Calculated properties

According to DFT (PBEsol), Al2BIn3N6 (space group Cm) has a volume of 12.0 Å³ per atom. At the PBE0@PBE level, alpha-BeCl2 (space group Ibam) shows a calculated smallest direct gap of 8.794 eV.